Calculated properties

With hybrid DFT (HSE06), we obtain for Si-site La near the boundary between SiO2 and polar-face 4H-SiC (0.9 Å into the 4H-SiC from interface 2, the C face, (000-1), of 4H-SiC against SiO2, at a site bonded to 4 C) (remark: one site in one model; includes a wider rearrangement of the stack) a vertical transition level for charge 0 to -1 above the VBM of 4H-SiC of 2.35 eV, a lattice relaxation energy following the vertical 0 → -1 transition of 0.50 eV, a vertical transition level for charge -1 to 0 above the VBM of 4H-SiC of 1.37 eV, a lattice relaxation energy following the vertical -1 → 0 transition of 0.48 eV and a ΔQ between the relaxed geometries of charge states 0 and -1 of 1.2 amu^½ Å.